Calculated properties

1. cyclo[CH(SiI2)CHCHCHCH] adsorbed on the mixed Si/Ti termination of C54-TiSi2(131), axes labelled a < b < c: RPBE//rev-vdW-DF2 (remark: the same calculation in rev-vdW-DF2 missed its lab check; some starts fell apart, so it may be short-lived) formation energy ΔEf with respect to gaseous HI, SiH4, CH4 and H2 4.29 eV
2. a free-standing (110) film of 6 cation layers cut from tetragonal (P42/nmc) ZrO2, indexed on a 3.6 × 3.6 × 5.2 Å cell, with 2 HF taken up on each face per 26 Å² cell: r2SCAN+rVV10 (remark: not checked against measurements; the bare film is only metastable; it may have no barrier to the lower form; only metastable) integral adsorption energy per HF, starting from the uncovered film (negative for exothermic uptake) -2.592 eV
3. the aqueous oxidation of the Si-H bond of SiH(CH3)2-H (a cluster model of hydrogen-rich SiC or SiCO) by peracetic acid, 3 further explicit waters, etchant at 1 mol/L, one-step oxidation: LC-ωPBE-D3(BJ)/SMD//B3LYP-D4 (remark: this method missed its lab check) Gibbs free energy of the reactant complex relative to the separated reactants at 25 °C 22.3 kJ mol⁻¹, free energy barrier from the separated reactants at 25 °C for forming Si–O and H–O bonds and breaking Si–H and O–O bonds with transfer of 2 H 156.3 kJ mol⁻¹, product-complex free energy at 25 °C, referenced to the free reactants -416.4 kJ mol⁻¹
4. InGaZnO4 in P2/m, Li on Zn's site next to Zn on Ga's site, Ga and Zn ordered in rows, charge -1, spin 1/2, about C1 symmetry, nucleus: Zn with 4 O at 1.97 to 1.99 Å, 1.97 Å from the atom with the most spin: r2SCAN on HSE06 geometries zinc-67 nuclear quadrupole coupling constant (NQCC) -4.93 MHz, Voronoi spin population of the atom 0.005 electrons
5. O vacancy near the interface of amorphous SiO2 on single-layer MoS2, z = 3.2 Å into a-SiO2 (z = 0 at interface 2), bonding neighbors: 2 Si: HSE06+D3(BJ) (remark: one site in one model; not converged with the cell's size; this method missed its lab check) defect effective U parameter centered on charge state +1 -0.85 eV
6. 4H-silicon carbide, silver on the silicon site (Ag_Si), 4H, Si(h) site, charge state -1, 2 unpaired electrons, free-carrier scattering neglected, defect concentration 1×10²⁰ cm⁻³, directionally averaged: HSE06 (partly with r2SCAN force constants) + T-matrix and Boltzmann transport (remark: the same calculation in r2SCAN missed its lab check on dopants that give free carriers; leaves out scattering by the defect's spin or reorientation; may not be converged in the phonon mesh; rough, as its electronic state depends on the k-points; the force constants are rough) κL (300 K, defect mass perturbation only) 187 W/m-K
7. hexagonal lanthana in P-3m1, cobalt on the lanthanum site (Co_La), total magnetization (μB): 2 for q = -2, 1 for q = -3: HSE06 (remark: it has rearranged away from the named sites; a lower electronic state was found; such energies were too low in their lab check) vertical photoionization energy for electron emission from charge state -3 1.40 eV
8. Ti_Ta in TaSi2(10-12) (Si-terminated, site depth 4.2 Å): rev-vdW-DF2 shortest Ti–Ta distance 3.19 Å
9. gas-phase ligand exchange Ni(Me-amd)2 + BH3 → NiH(Me-amd) + BH2N(C(CH3)(NCH3))(CH3), Me-amd: N,N'-dimethylacetamidinate: ωB97X-D3(BJ) (remark: spin-contaminated) entropy of the singlet transition state for step 1 of 2 relative to the separated reactants at 298 K and 1 bar -162.5 J/(mol K), ΔZPVE (TS minus isolated reactants, singlet PES, step 1 of 2) 16.8 kJ mol⁻¹
10. zirconium disilicide in Cmcm, C49 (axes c < a < b), relaxed uniaxial tension in the [001] direction: r2SCAN (remark: not checked against measurements; in r2SCAN an instability sets in before the peak) critical engineering strain εc at peak tensile stress 25 %
11. amorphous In-Ga-Zn oxide (In:Ga:Zn = 2:1:3), 12 Ga atoms, defect-free, quenched sample 6: HSE06 on r2SCAN geometries (remark: such values missed their lab check; a learned potential made the glass) mean absolute ⁷¹Ga NQCC (C_Q) over all Ga nuclei 15.6 MHz, mean absolute value of C_Q (eQV_zz/h) for ⁷¹Ga in the 8 GaO4 units 16.0 MHz, mean absolute value of C_Q (eQV_zz/h) for ⁷¹Ga in the 4 GaO5 units 15.0 MHz
12. Ag diffusion in Ru (bulk): RPBE (remark: the same calculation in r2SCAN missed its lab check) total activation energy for diffusion 4.45 eV